Computed values

Formula; Case; Functional; Remark; C 1s binding energy (referenced to the vacuum level of the adsorbate-free surface, calibrated to one measured line) [eV]
bare, unpassivated (001) surface of the monoclinic polymorph of HfO2; "C atom (in C5HF6O2; bonded to O and 2 C, and to O of the surface) of reacted hexafluoroacetylacetone (enol) (split into C5HF6O2 (on Hf and O) and H (on O)), adsorbate coverage of 0.95 per nm²"; PBEsol ΔSCF on r²SCAN+rVV10 geometries; "its lab check passed, but had no case like this; the surface is metastable, as it has a lower form; other products may be lower"; 293.86
α-cristobalite SiO2(101) with 4.9 single silanols per nm²; "C atom (in C3H9O4Si; bonded to 3 H and C) of the adsorbed product of the step O-SiHMe(OEt)* + O3 → O-SiH(OEt)(OOOMe)* (earlier: SiHMe(OEt)2 binds at O-H and loses OEt as EtOH), coverage 0.61 per nm²"; HSE06 ΔSCF on r²SCAN+rVV10 geometries; "its lab check passed, but had no case like this; the product may have lower forms"; 290.49